DD-PBE0 predicts that O_i in a-InGaZnO4 (quench rate 3 K/ps) (at a site where it rests at charge 0 as a peroxide ion, with O bonded to Zn at 1.97 Å, Ga at 2.11 Å, In at 2.29 Å, and O bonded to Zn at 2.08 Å, Zn at 2.14 Å) (remark: a learned potential made the glass; not checked against measurements, and a related check on crystals missed; a single hole may be bound too weakly; one site in one model; includes a lasting rearrangement of the glass) has a transition level ε(0/1-) measured down from the CBM of 1.23 eV and a transition level ε(0/1-) measured from the VBM of 2.30 eV.